Computed values

Formula  Symmetry  Functional  Remark  E_f [eV/atom]  experimental value
ordered Sc0.25In0.25Al0.5N  P2/m  PET-OMAD-S (machine-learned potential)  -  -1.07  -
ordered Hg0.25Mg0.75Te0.5Se0.5  Cmm2  DFT (PBEsol)  -  -0.79  -
Ga3AlNbZr  R3m  DFT (PBEsol)  -  -0.41  -
Zn3PtGa4  P4/mmm  DFT (r2SCAN)  -  -0.03  -
Ba2Ir2CuRhB4  C222  DFT (PBEsol)  -  -0.33  -
InTl3Fr2Cl6  Amm2  optB88-vdW  doubtful: it includes the strain energy of another functional's geometry  -1.44  -
LiH4WNS4  I-4  rev-vdW-DF2  -  -0.63  -
ordered In0.25Al0.75P0.75As0.25  R3m  hybrid DFT (HSE06)  doubtful: it includes the strain energy of another functional's geometry  -0.59  -
HgK2Se2  I4/mmm  PET-OMat-S (machine-learned potential)  -  -0.87  -
NbSiAs  P4/nmm  DFT (r2SCAN)  -  -0.65  -
ZnPt4Ge2  P4/mmm  DFT (PBEsol)  -  -0.35  -
ordered HfS0.5Se0.5Te  P3m1  optB88-vdW  -  -1.31  -
MgKSbCl6  P312  DFT (r2SCAN)  -  -1.68  -
RhAl3  Pm-3n  SCAN  -  -0.75  -
Mg5AsP7  Cm  WC  doubtful: it includes the strain energy of another functional's geometry  -0.43  -
AlZn3Sr  I4mm  r2SCAN+rVV10  -  -0.24  -
Ir2V5Nb  P-4m2  PET-MAD-S 1.6 (machine-learned potential)  -  -0.49  -
Ti2ZrNbN4  Pmm2  hybrid DFT (HSE06)  doubtful: it includes the strain energy of another functional's geometry  -1.58  -
VRh  Cmcm  MACE-MPA-0 (machine-learned potential)  -  -0.37  -
TiPt2SSe5  P3m1  rVV10  -  -0.60  -
ordered Ga0.5Al0.5N  C2/m  PET-OMAD-S (machine-learned potential)  -  -0.88  -
CsAsS2  R-3m  vdW-DF-C09  -  -0.79  -
TaTl2SI5  I4mm  DFT-LDA  -  -0.79  -
potassium nitrite  Imm2  DFT-LDA  -  -1.20  KNO2 (orthorhombic): formation enthalpy -369.82 kJ/mol (298.15 K)